When Rh(CH₃NC(CH₃)NCH₂)/RhAl(110) (Al/Rh termination) is calculated with optB88-vdW//rev-vdW-DF2 (remark: the same calculation in rev-vdW-DF2 missed its lab check), the formation energy (against Rh(s), CH4(g), NH3(g) and H2(g)) is 4.36 eV.

We ran rev-vdW-DF2 on Co(CH3NC(CH3)NCH2)(Me-amd) adsorbed on Co/Si-terminated CoSi(100) (Me-amd: N,N'-dimethylacetamidinate) (remark: this method missed its lab check; some starts fell apart, so it may be short-lived) and found that its formation energy (against Co(s), CH4(g), NH3(g) and H2(g)) is 6.17 eV.

We ran RPBE//rev-vdW-DF2 on CH₃C(CH)O on the (111) surface of rhodium (remark: the same calculation in rev-vdW-DF2 missed its lab check) and found that its formation energy (against CH4(g), H2O(g) and H2(g)) is 3.68 eV.

When oxygen interstitial (O_i) in amorphous In-Ga oxide with In:Ga = 1:5 (at a site where it rests at charge 0 as a peroxide ion, with O bonded to Ga at 1.94 Å, Ga at 1.95 Å, and O bonded to Ga at 1.94 Å, Fermi level at the conduction band minimum, against ½O2) is calculated with DFT-r2SCAN (remark: a learned potential made the glass; not checked against measurements, and a related check on crystals missed; one site in one model), the formation energy (charge 0) is 0.93 eV.

We ran rev-vdW-DF2 on SiH₂Cl on the (0001) surface of ruthenium (remark: this method missed its lab check; some starts fell apart, so it may be short-lived) and found that its formation energy (against SiH4(g), HCl(g) and H2(g)) is -3.32 eV.

When molecular H₂ trapped interstitially in an amorphous In/Ga/Zn oxide, In:Ga:Zn = 4:2:3 (mean for sites next to voids, Fermi energy at the conduction band edge, with respect to gaseous H₂) is calculated with HSE06 (relaxed in HSE06) (remark: a learned potential made the glass; not checked against measurements), the formation energy (charge 0, where H2 stays whole) is 0.29 eV.

We ran optB88-vdW//rev-vdW-DF2 on atomic O adsorbate/Ni(111) system (remark: the same calculation in rev-vdW-DF2 missed its lab check) and found that its formation energy (against H2O(g) and H2(g)) is -0.11 eV.

When SiIN(CH3)2 adsorbed on Si-terminated tetragonal MoSi2(112) is calculated with rev-vdW-DF2 (remark: this method missed its lab check; some starts fell apart, so it may be short-lived), the formation energy (against CH4(g), NH3(g), SiH4(g), HI(g) and H2(g)) is -0.62 eV.

When SiH₂CH₃ on the (110) surface of molybdenum is calculated with r2SCAN+rVV10//rev-vdW-DF2 (remark: the same calculation in rev-vdW-DF2 missed its lab check), the formation energy (against CH4(g), SiH4(g) and H2(g)) is -2.22 eV.

When an interstitially incorporated O₂ molecule in amorphous indium-gallium oxide (In:Ga molar ratio of 3:1) (void-edge site that at charge 0 holds triplet O₂ bound end-on to In, O–In = 2.64 Å, distal O not bonded to a metal, Fermi energy at the conduction band bottom, O₂ gas as reference) is calculated with HSE06 (relaxed in HSE06) (remark: a learned potential made the glass; not checked against measurements, and a related check on crystals missed; without dispersion; one site in one model), the formation energy (charge 0) is 1.71 eV, the formation energy (charge -1) is 1.15 eV and the formation energy (charge -2) is 0.96 eV.

When cyclo[CH(O)CHCHCHCH] adsorbed on Co(0001) is calculated with optB88-vdW//rev-vdW-DF2 (remark: the same calculation in rev-vdW-DF2 missed its lab check), the formation energy (against H2O(g), CH4(g) and H2(g)) is 5.13 eV.

When missing oxygen atom in amorphous In-Ga-Zn oxide with In, Ga and Zn in the atomic ratio 1:3:2 (O site with 1 In + 2 Ga neighbours, averaged over 4 sites, EF = CBM, ½O₂ reference) is calculated with DFT-HSE06 (remark: a learned potential made the glass; not checked against measurements), the formation energy (charge +2) is 4.42 eV.

We ran optB88-vdW//rev-vdW-DF2 on SiHF2 adsorbed on W(110) (remark: the same calculation in rev-vdW-DF2 missed its lab check) and found that its formation energy (against HF(g), SiH4(g) and H2(g)) is -4.17 eV.

We ran DFT-r2SCAN on an O vacancy near an interface of the Hf₀.₅Zr₀.₅O₂/SiO₂/Si(001) stack (3.7 Å into the amorphous Hf0.5Zr0.5O2 from interface 3, the second interface of SiO2 with Hf0.5Zr0.5O2, at a site bonded to 2 Hf + 1 Zr, Fermi level at the VBM of Si, against O2 molecules) (remark: one site in one model; not converged with the cell's size; not checked against measurements) and found that its formation energy (charge +1) is 6.08 eV.

When a substitutional chlorine impurity (Cl_O) in an amorphous oxide of In and Ga in the atomic ratio 2:1 (O site initially coordinated by four In (2.16, 2.17, 2.25, 2.30 Å), Fermi level at the CBM, chemical potentials from ½Cl₂ and ½O₂) is calculated with HSE06 (relaxed in HSE06) (remark: a learned potential made the glass; not checked against measurements; one site in one model; may include the glass's own relaxation), the formation energy (charge +1) is 1.90 eV and the formation energy (charge -1) is 4.25 eV.

When hydrogen interstitial close to the amorphous HfO₂/amorphous SiO₂ interface (z = 4.0 Å into a-HfO₂ (z = 0 at interface 2), nearest bonded atoms 1 O at q = +1 and 3 Hf at q = -1, εF = ε_VBM of a-HfO₂, μ set by molecular H₂) is calculated with DFT-r2SCAN (remark: one site in one model; the H stays a proton, with its electrons on the stack's own atoms; not converged with the cell's size; not checked against measurements), the formation energy (charge 0) is 1.71 eV.